DFT-r2SCAN predicts that Ti substituting for Mg (3-fold site) in Mg3BN3 (P63/mmc) (1 in 24) has a lattice parameter along the a axis of 3.552 angstrom, a c lattice constant of 15.84 angstrom, a ⟨d$_{NN}$⟩ (dopant site, 3-fold coordination) of 2.031 angstrom and an atomic volume change ΔΩ/Ω$_0$ of -0.076 %.
rVV10 predicts that tungsten at the scandium position in ScHCl (R$\bar{3}$m) (on 1 of 8 sublattice sites) has a ΔE$_{sub}$ of 5.5 eV.
DFT-r2SCAN predicts that CaRuB (P4/nmm) (remark: doubtful) has a B$_0$ of 41 GPa.
PET-OMat-S (machine-learned potential) predicts that MnRu4Ir (Pm) has a G$_H$ of 164.2 GPa, an E$_{Hill}$ of 393.4 GPa, a frequency of the highest optical mode at Γ in the computed cell of 241.0 1/cm, a mixing enthalpy with respect to P2/m MnIr$_5$ and P2/m MnRu$_5$ of -19.91 meV atom⁻¹, a VRH Poisson's ratio of 0.198 and a polycrystalline longitudinal elastic wave velocity v$_l$ of 5.737 km s⁻¹.